DFT results

Calculations on C on Si's site next to Hf on Si's site in beta-Si3N4 (space group P63/m) (charge +1, C1 symmetry) with PBEsol at r2SCAN's lattice yield an average distance between the defect C atom and 3 neighboring N atoms of 1.371 angstrom.